Computed values

Tricarbonyl(cycloheptatriene)molybdenum adsorbed on a full inhibitor layer of ethanol (bound by EtOH → C2H5O* + ½ H2; 6.7 per nm²), less one molecule per cell, on bare TiN(100) (1.78 nm² cell) was studied in transition-state theory on optB88-vdW//r2SCAN+rVV10 (remark: not checked against measurements; with estimated vibrations), where its molecular desorption activation energy from the local Arrhenius slope at 250 °C equals 0.71 eV, its log10 of the rate coefficient for molecular desorption in s⁻¹ at 150 °C equals 9.4, its log10 of the rate coefficient for molecular desorption in s⁻¹ at 250 °C equals 11.1 and its log10 of the rate coefficient for molecular desorption in s⁻¹ at 350 °C equals 12.2.

MoCl5 adsorbed on a full inhibitor layer of (dimethylamino)dimethyl(octyl)silane (bound by SiMe2(nOct)(NMe2) + H* → SiC10H23* + C2H7N; 2.8 per nm²), less one molecule per cell, on amorphous SiO₂ surface bearing 4.1 OH groups per nm² (1.45 nm² cell) was studied in transition-state theory on HSE06-D3(BJ)//r2SCAN+rVV10 (remark: not checked against measurements; a better pose may have been missed; one patch of a glass that a learned potential made; the reference layer relaxed to a lower form; the slab has a lower form; with estimated vibrations), where its molecular desorption activation energy from the local Arrhenius slope at 400 °C equals 0.61 eV, its log10 of the rate coefficient for molecular desorption in s⁻¹ at 250 °C equals 10.6, its log10 of the rate coefficient for molecular desorption in s⁻¹ at 400 °C equals 12.0 and its log10 of the rate coefficient for molecular desorption in s⁻¹ at 550 °C equals 12.8.

(cyclopentadienyl)tris(dimethylamido)hafnium adsorbed on Ru(0001) with a (2×2) overlayer of 0.25 ML O in hcp hollow sites (1.01 nm² cell) was studied in transition-state theory on rev-vdW-DF2//r2SCAN+rVV10 (remark: not checked against measurements; crowded by its periodic images; the adsorbed molecule has a nearly broken bond), where its molecular desorption activation energy from the local Arrhenius slope at 250 °C equals 1.83 eV, its log10 of the rate coefficient for molecular desorption in s⁻¹ at 150 °C equals 1.9, its log10 of the rate coefficient for molecular desorption in s⁻¹ at 250 °C equals 6.1, its log10 of the rate coefficient for molecular desorption in s⁻¹ at 350 °C equals 8.9 and its log10 of the rate coefficient for molecular desorption in s⁻¹ at 450 °C equals 11.0.

Tricarbonyl(2,3-dimethylbutadiene)ruthenium adsorbed on bare amorphous Al2O3 (1.11 nm² cell) was studied in transition-state theory on ωB97M-V//r2SCAN+rVV10 (remark: not checked against measurements; one patch of a glass that a learned potential made), where its molecular desorption activation energy from the local Arrhenius slope at 250 °C equals 1.04 eV, its log10 of the rate coefficient for molecular desorption in s⁻¹ at 150 °C equals 6.9, its log10 of the rate coefficient for molecular desorption in s⁻¹ at 250 °C equals 9.3, its log10 of the rate coefficient for molecular desorption in s⁻¹ at 350 °C equals 10.9 and its log10 of the rate coefficient for molecular desorption in s⁻¹ at 450 °C equals 12.1.

HfCl4 adsorbed on a full inhibitor layer of (dimethylamino)trimethylsilane (bound by SiMe3(NMe2) → SiC3H9* + C2H6N*; 1.1 per nm²) on Mo(110) surface covered by half a monolayer of oxygen on triply coordinated sites in a (2×1) pattern (1.82 nm² cell) was studied in transition-state theory on rev-vdW-DF2//r2SCAN+rVV10 (remark: not checked against measurements; with estimated vibrations), where its molecular desorption activation energy from the local Arrhenius slope at 250 °C equals 0.97 eV, its log10 of the rate coefficient for molecular desorption in s⁻¹ at 150 °C equals 5.8, its log10 of the rate coefficient for molecular desorption in s⁻¹ at 250 °C equals 8.0 and its log10 of the rate coefficient for molecular desorption in s⁻¹ at 350 °C equals 9.5.

HfCl4 adsorbed on a full inhibitor layer of (3-aminopropyl)triethoxysilane (bound by APTES → SiC7H18NO2* + C2H5O*; 1.3 per nm²) on bare W(110) (1.48 nm² cell) was studied in transition-state theory on optB88-vdW//r2SCAN+rVV10 (remark: not checked against measurements; the adsorbed precursor has a lower state, perhaps behind a barrier; the reference layer relaxed to a lower form; with estimated vibrations), where its molecular desorption activation energy from the local Arrhenius slope at 250 °C equals 0.53 eV, its log10 of the rate coefficient for molecular desorption in s⁻¹ at 150 °C equals 10.2, its log10 of the rate coefficient for molecular desorption in s⁻¹ at 250 °C equals 11.4 and its log10 of the rate coefficient for molecular desorption in s⁻¹ at 350 °C equals 12.2.

Within transition-state theory on optB88-vdW//r2SCAN+rVV10, MoO2Cl2 adsorbed on a full inhibitor layer of butanethiol (bound by BuSH + OH* → C4H9S* + H2O; 3.8 per nm²), less one molecule per cell, on hydroxylated monoclinic HfO2(-111), with 2.3 terminal OH and 2.3 bridging OH per nm² (1.31 nm² cell) (remark: not checked against measurements; with estimated vibrations) is found to have a molecular desorption activation energy from the local Arrhenius slope at 400 °C of 1.69 eV, a log10 of the rate coefficient for molecular desorption in s⁻¹ at 250 °C of 0.8, a log10 of the rate coefficient for molecular desorption in s⁻¹ at 400 °C of 4.5 and a log10 of the rate coefficient for molecular desorption in s⁻¹ at 550 °C of 6.7.

MoO2Br2 adsorbed on amorphous RuO₂ film on Ru(0001) bearing 3.8 OH/nm² (model of the native oxide on Ru) (1.57 nm² cell) was studied in transition-state theory on r2SCAN+rVV10 (remark: not checked against measurements; includes a change of the surface's moments; one patch of a glass that a learned potential made; the adsorbed molecule has a nearly broken bond), where its molecular desorption activation energy from the local Arrhenius slope at 250 °C equals 2.33 eV, its log10 of the pre-exponential factor for molecular desorption in s⁻¹ at 250 °C equals 18.7, its log10 of the rate coefficient for molecular desorption in s⁻¹ at 150 °C equals -9.1, its log10 of the rate coefficient for molecular desorption in s⁻¹ at 250 °C equals -3.7, its log10 of the rate coefficient for molecular desorption in s⁻¹ at 350 °C equals -0.1 and its log10 of the rate coefficient for molecular desorption in s⁻¹ at 450 °C equals 2.4.

Bis(ethylcyclopentadienyl)ruthenium adsorbed on a full inhibitor layer of 1,3-diisopropylimidazol-2-ylidene (bound by IiPr → IiPr*; 1.3 per nm²), less one molecule per cell, on clean (111) facet of Cu (1.48 nm² cell) was studied in transition-state theory on rev-vdW-DF2//r2SCAN+rVV10 (remark: not checked against measurements; with estimated vibrations), where its molecular desorption activation energy from the local Arrhenius slope at 250 °C equals 0.92 eV, its log10 of the rate coefficient for molecular desorption in s⁻¹ at 150 °C equals 7.3, its log10 of the rate coefficient for molecular desorption in s⁻¹ at 250 °C equals 9.4 and its log10 of the rate coefficient for molecular desorption in s⁻¹ at 350 °C equals 10.8.

Within transition-state theory on r2SCAN+rVV10, tetrakis(tert-butoxo)hafnium adsorbed on 4H-SiC(0001), with one OH on each top Si atom (1.80 nm² cell) (remark: not checked against measurements; on the hexagonally stacked one of this polytype's two terraces) is found to have a molecular desorption activation energy from the local Arrhenius slope at 250 °C of 0.77 eV, a log10 of the pre-exponential factor for molecular desorption in s⁻¹ at 250 °C of 19.4, a log10 of the rate coefficient for molecular desorption in s⁻¹ at 150 °C of 10.2, a log10 of the rate coefficient for molecular desorption in s⁻¹ at 250 °C of 11.9 and a log10 of the rate coefficient for molecular desorption in s⁻¹ at 350 °C of 13.1.